Formula & Space group & System & Functional & Remark & Result \\
\hline
GaN(0001)–Al$_{2}$O$_{3}$ interface structure & - & O atom (bonded to 3 Al at 1.75 to 1.82 Å; 2.6 Å from the defect's centre; 3.3 Å into the amorphous Al2O3 from the interface at the N face (000-1) of GaN) at interstitial H (charge -1; 3.2 Å into the amorphous Al2O3 from the interface at the N face (000-1) of GaN) in a stack & r²SCAN ΔSCF on HSE06 geometries & atoms' shifts narrowly missed their lab check; one small model of the interface; the glass has partly ordered; includes a wider rearrangement of the stack & core-level O 1s binding-energy shift (relative to the mean line inside the amorphous Al2O3 without the defect) -0.99 eV \\
isolated Co atom on a WS$_{2}$ monolayer under 1.5% in-plane biaxial tensile strain & - & - & rev-vdW-DF2 & the same calculation in r2SCAN+rVV10 missed its lab check on metal adatoms & adsorption energy from the free atom (negative if bound) -2.552 eV \\
monoclinic HfO2 & P21/c & C on O's site next to Sc on Hf's site, charge +3, on the O site with 3 Hf at 2.04 to 2.14 Å, atom: O with 1 C at 1.36 Å, 1 Sc at 2.31 Å and 2 Hf at 2.31 to 2.33 Å, 1.4 Å from the defect & r2SCAN & - & Bader charge of O (ground state) -1.29 e; change in the Bader charge of O (from the perfect crystal) 0.00 e \\
amorphous In-Ga-Zn-O (In:Ga:Zn = 10:1:1) & - & O atom (bonded to 3 In and 1 Zn; 3.08 Å from the defect) at an O vacancy (charge +2; the missing O was bonded to 3 In and 1 Zn; nearest metals In at 2.0 Å, Zn at 2.2 Å, In at 2.2 Å, In at 2.9 Å and Zn at 3.1 Å) & LAK on r²SCAN geometries & such values missed their lab check; a learned potential made the glass; includes a lasting rearrangement of the glass & quadrupole coupling C_Q of ¹⁷O 1.24 MHz \\
Q³ α-cristobalite SiO$_{2}$(101) surface (4.9 SiOH nm⁻²) & - & band of the Hf-S stretch of SH bonded to Hf (mixed with the torsion of SH bonded to Hf; one mode per cell) at the reacting site after the step O-HfI3* + H2S → O-HfI2(SH)* + HI (earlier: HfI4 binds at O-H and loses I as HI), 1.6 nm² surface cell & rev-vdW-DF2 & such values missed their lab check in r2SCAN+rVV10; the product may have lower forms; less sure, as it couples to atoms that were held & harmonic wavenumber 329 cm-1 \\
crystalline Si$_{3}$Ge (P-4m2) with 3.8×10²⁰ cm⁻³ of Sn impurities at 1.04% Si-site occupancy & - & ordered alloy host, neutral dopants in a periodic supercell, site with 2 Si and 2 Ge neighbors, lattice fixed at undoped r2SCAN values, C$_{2v}$ site, without spin-orbit coupling & r2SCAN & the same calculation in HSE06 missed its lab check; another form is close in energy, and other methods may prefer it & calculated change in the band gap on doping (between the host-like band edges) -0.020 eV \\
InAlP$_{2}$ & P$\bar{4}$m2 & Ni-for-Al substitution & r2SCAN & this charge state isn't settled & Bader charge of the Ni atom (defect charge +1) 0.37 e \\
amorphous Ga-Zn oxide (Ga:Zn = 1:2) & - & Zn atom (with a share of the trapped electrons; neighbours O at 2.00, 2.18 and 2.19 Å; nearest metal Ga at 2.52 Å; 1.5 Å from the defect) at an O vacancy (charge 0; the missing O was bonded to 2 Ga and 1 Zn; nearest metals Zn at 1.5 Å, Ga at 1.9 Å, Ga at 2.4 Å, Zn at 3.2 Å and Zn at 3.4 Å) & r²SCAN ΔSCF & not checked against measurements; a learned potential made the glass & core-level Zn 2p binding-energy shift (relative to its element's mean in the defect-free film) 0.53 eV \\
gaseous Hf(NMe2)3(SMe) & - & name: tris(dimethylamido)(methanethiolato)hafnium & ωB97M-V//ωB97X-D3(BJ) & - & N 2p share of the orbital emptied by vertical ionization 56 %; S 3p share of the orbital emptied by vertical ionization 19 %; H 1s share of the orbital emptied by vertical ionization 15 %; Hf 5d share of the orbital emptied by vertical ionization 5 %; root-mean-square radius of the orbital emptied by vertical ionization 2.2 Å \\
amorphous In-Zn oxide (In:Zn = 5:1) & - & O atom (bonded to 3 In; 3.33 Å from the defect) at interstitial H (charge -1; as H on metal; nearest metals In at 1.8 Å, In at 1.9 Å, Zn at 2.2 Å, Zn at 3.5 Å and In at 3.5 Å) & r2SCAN & such values missed their lab check; a learned potential made the glass; usually not the lowest form at this charge & quadrupole coupling C_Q of ¹⁷O 5.53 MHz; field-gradient asymmetry η 0.46 \\
Al(CH$_{3}$)$_{3}$(a) → Al(CH$_{3}$)$_{2}$(a) + CH$_{3}$(a) on Al-terminated Al$_{3}$Ti(110) with 3.6 adsorbed CH$_{3}$CH(CH$_{3}$)O per nm² & - & supercell area of 1.4 nm² & harmonic transition-state theory on r²SCAN+rVV10//rev-vdW-DF2 & the same calculation in rev-vdW-DF2 missed its lab check on clean surfaces' barriers; an adsorbed state may be short-lived; the saddle has no imaginary mode on a rigid slab; the layer rearranges into a higher form than its reference, and a lower one may exist & log10 of the forward rate constant in s⁻¹ (200 °C) 3.9; log10 of the forward rate constant in s⁻¹ (300 °C) 4.9; log10 of the forward rate constant in s⁻¹ (400 °C) 5.6 \\
titanium diboride & P6/mmm & interstitial Cd (Cd$_\text{i}$) diffusion & PBEsol on r²SCAN geometries & not checked against measurements & migration barrier (within the (001) plane) 2.71 eV; migration barrier (in all three dimensions) 3.06 eV; energy of the true interstitial above the lowest form, where it takes a host atom's site 2.40 eV; migration barrier as a true interstitial, never resting on a host atom's site 0.31 eV \\
niobium disilicide & P6$_{2}$22 & W impurity, chemical potentials bounded by the elemental phases or spontaneous vacancy formation, competing compounds not considered & PBEsol on r²SCAN geometries & the same calculation in r2SCAN missed its lab check & equilibrium activation energy of diffusion by Nb vacancies, from its most stable site (Nb-rich) 9.06 eV; equilibrium activation energy of diffusion by Nb vacancies, from its most stable site (Si-rich) 7.08 eV \\
IrAl & Pm$\bar{3}$m & vacancy-assisted Mn migration, on the Al sublattice, in a pair with one Al vacancy & optB86b-vdW on r²SCAN geometries & not checked against measurements; activation energies built on it missed their lab check & migration barrier (in all three dimensions) 2.82 eV; top of the highest hop in which the guest moves (above the lowest guest-vacancy pair) 2.82 eV \\
single adatom of Co on Ta(110) with one quarter of its top-layer sites taken by Zr & - & - & r²SCAN+rVV10 & functionals disagree on its spin; the slab's magnetism may be an artefact; the added element's arrangement is assumed & distance to the nearest Ta atom (at the easiest hop's saddle) 2.36 Å; height above the clean surface's outermost atom (at the easiest hop's saddle) 1.68 Å; Bader charge (at the easiest hop's saddle) -0.48 e; magnitude of its Hirshfeld spin moment (at the easiest hop's saddle) 1.88 μB \\
gaseous In(OEt) & - & name: ethoxoindium & G0W0@ωB97X-D3(BJ)//ωB97X-D3(BJ) & - & binding energy of occupied level 1 (counted from the highest, with levels of like energy grouped) 8.8 eV \\
MoSi2 & I4/mmm & cleavage through a sheet of Hf on Mo sites in the (001) plane, C11b structure, 2.44 Hf per nm² or 1 per 4 primitive cells of the plane, neutral cell, cut between atomic planes 1.33 Å apart, with Si outermost on both sides & RPBE on rescaled r²SCAN geometries & not checked against measurements & change in the rigid work of separation per Hf atom (from the pure crystal's) -0.64 eV; peak traction (in rigid separation, estimated at r2SCAN's peak opening) 30.7 GPa; relative change in the peak traction (from the pure crystal's, estimated at r2SCAN's peak opening) -4.7 % \\
cubic yttrium(III) oxide & Ia$\bar{3}$ & defect pair of a Hf-for-Y substitution and a F-for-O substitution, defect charge -1, S = 1/2, Y position (6 × O, d$_{avg}$ = 2.28 Å), ~C1 point symmetry & HSE06 & - & net spin on all the F atoms 0.00 electrons; net spin on all the Hf atoms 0.00 electrons; net spin on all the O atoms 0.37 electrons; net spin on all the Y atoms 0.62 electrons \\
Ge(001) surface with a 2×1 surface unit cell and H termination & - & reaction Cl(g) + H* → HCl(g) (abstraction by a radical) at a surface Sn atom next to Ge, 2.56 nm² supercell & rev-vdW-DF2//r²SCAN+rVV10 & r2SCAN+rVV10 missed its lab check on barriers; no saddle was found & overall barrier (largest rise from any state to a later one, desorption included) 0.17 eV \\
a-InZnO (In:Zn = 1:5) & - & Zn atom (bonded to 4 O; 3.68 Å from the defect) at an O vacancy holding one H (charge -1; as H on metal; the missing O was bonded to 4 Zn; nearest metals Zn at 1.9 Å, Zn at 1.9 Å, Zn at 2.0 Å, Zn at 2.5 Å and In at 3.0 Å) & r2SCAN & such values missed their lab check; a learned potential made the glass; it may ionize in a larger cell; metals trap two of the electrons, and in HSE06 such forms are almost never as stable as charge +1; the sign means little, as η is near 1 & quadrupole coupling C_Q of ⁶⁷Zn -16.1 MHz; field-gradient asymmetry η 0.93 \\
the reaction Hf(MeCp)2(NH2)* → Hf(MeCp)2(NH)* + H* on Hf/N-terminated HfN(100) & - & - & harmonic transition-state theory on r²SCAN+rVV10//rev-vdW-DF2 & the same calculation in rev-vdW-DF2 missed its lab check on barriers & log10 of the forward rate constant in s⁻¹ (200 °C) 0.4; log10 of the forward rate constant in s⁻¹ (300 °C) 2.7; log10 of the forward rate constant in s⁻¹ (400 °C) 4.3 \\
bare tetragonal SrTiO3(001), TiO2-ended & - & ordered monolayer of the sulfonic acid C6H6O3S (R-SO3H → RSO3* + H*, R = phenyl, H* on a surface anion), 2.2 molecules per nm², 2 per cell & rev-vdW-DF2 & this kind of calculation missed its lab check & monolayer thickness (from the uncoated surface's top atom to the molecules', not counting H) 4.2 Å \\
monoclinic zirconium oxide & - & defect pair of a vacancy on the O sublattice and a Ta-for-Zr substitution, charge -1, on the O site with 4 Zr at 2.15 to 2.27 Å, atom: O with 1 Ta at 2.01 Å and 2 Zr at 2.05 to 2.10 Å, 2.0 Å from the defect & r2SCAN & the vacancy's electrons may be shared out unevenly & Bader charge of O (ground state) -1.29 e; change in the Bader charge of O (from the perfect crystal) 0.01 e \\
amorphous indium aluminum zinc oxide (In:Al:Zn = 3:1:2 in atomic ratio) with interstitial hydrogen & - & sample-averaged & DD-PBE0 + transition-state theory with r²SCAN prefactors & a learned potential made the glass; the activation energy is too high, to judge by measurements on In-Ga-Zn oxides & log10 of the defect's diffusivity in cm²/s (charge +1, at 100 °C) -18.6; log10 of the defect's diffusivity in cm²/s (charge +1, at 200 °C) -15.0; log10 of the defect's diffusivity in cm²/s (charge +1, at 300 °C) -12.6; log10 of the defect's diffusivity in cm²/s (charge +1, at 400 °C) -11.0 \\